DFT results

DFT-HSE06 run on wurtzite GaN (P6₃mc, No. 186), N_Ga center, charge +3, spin 1/2, about Cs symmetry, nucleus: N with 3 Ga at 1.92 to 1.95 Å, with the most spin finished: ¹⁴N principal hyperfine coupling constant (smallest in magnitude) = -7.00 MHz, ¹⁴N principal hyperfine coupling constant (middle by magnitude) = -7.11 MHz, ¹⁴N HFC tensor principal value of greatest magnitude = 110 MHz, core spin-polarisation contribution to the ¹⁴N Fermi contact term = -39.6 MHz
DFT-HSE06 run on β-Si₃N₄ (P6₃/m, No. 176), (Mg_Si–Hᵢ) defect complex, charge 0, spin 1/2, about Cs symmetry, nucleus: N with 3 Si at 1.74 to 1.77 Å, 2.83 Å from the atom with the most spin, mean of 2 alike finished: ¹⁴N principal hyperfine coupling constant (smallest in magnitude) = 1.24 MHz, ¹⁴N principal hyperfine coupling constant (middle by magnitude) = 1.25 MHz, ¹⁴N HFC tensor principal value of greatest magnitude = 16.6 MHz, core spin-polarisation contribution to the ¹⁴N Fermi contact term = -4.96 MHz
DFT-HSE06 run on wurtzite AlN (P6₃mc, No. 186), Ge_Al center, charge 0, spin 1/2, about Cs symmetry, nucleus: N with 3 Al at 1.86 to 1.89 Å and 1 Ge at 2.00 Å, 2.0 Å from the atom with the most spin (remark: this charge is never the stable one) finished: ¹⁴N principal hyperfine coupling constant (smallest in magnitude) = 68.3 MHz, ¹⁴N principal hyperfine coupling constant (middle by magnitude) = 68.6 MHz, ¹⁴N HFC tensor principal value of greatest magnitude = 85.1 MHz, core spin-polarisation contribution to the ¹⁴N Fermi contact term = -4.27 MHz